Calculated properties

low-density amorphous InGaZnO₄ (4.75 g/cm³), Ga atom (bonded to 4 O; 3.38 Å from the defect) at interstitial H (charge +1; as a hydroxyl; nearest metals Ga at 2.4 Å, Zn at 2.6 Å, Ga at 3.2 Å, In at 3.2 Å and Ga at 3.4 Å); HSE06 on r2SCAN geometries (remark: such values missed their lab check; a learned potential made the glass; includes a lasting rearrangement of the glass); quadrupole coupling C_Q of ⁷¹Ga -18.0 MHz